{"formula": "HfCr4Zn3", "sg": "P4/mmm", "xc": "DFT-PBEsol", "remark": "not the ground state", "crystallographic density Dx [g/cm3]": 8.367, "mean nearest-neighbour distance [Å]": 2.638, "cell parameter a [Å]": 3.077, "lattice parameter c [Å]": 12.21, "Zn-site bond distance averaged over the first neighbor shell [Å]": 2.776}
{"formula": "Ag2InGaO4", "sg": "P-3m1, #164", "xc": "DFT-PBEsol", "electron band mass [m_e]": 0.30}
{"formula": "RuFeCoGa", "sg": "P4/nmm, #129", "xc": "DFT (r2SCAN)", "magnetic moment [Bohr magnetons per atom]": 1.11}
{"formula": "IrBiS", "sg": "P213", "case": "-3.6% uniaxial strain along [001], other dimensions held", "xc": "DFT-PBEsol", "electron band mass [m_e]": 0.39}
{"formula": "Mg2AlSbN4", "sg": "Pmn21, #31", "xc": "SevenNet-l3i5+D3(BJ) (machine-learned potential)", "formation energy from the elements [eV atom⁻¹]": -0.78}
{"formula": "Ge2ZnO2Cl2", "sg": "C2/m, #12", "xc": "r2SCAN+rVV10", "mh* (harmonic average over directions) [m_e]": 1.688}
{"formula": "Rb2InBiBr6", "sg": "Fm-3m, #225", "case": "in the unit cell of Rb2InBiI6", "xc": "GW (G0W0@r2SCAN)", "calculated minimum direct energy gap [eV]": 3.308, "optical transition energy (median) [eV]": 6.132}
{"formula": "BaMoSbO6", "sg": "P312, #149", "xc": "DFT-PBEsol", "mean atomic volume [Å³ per atom]": 15.6}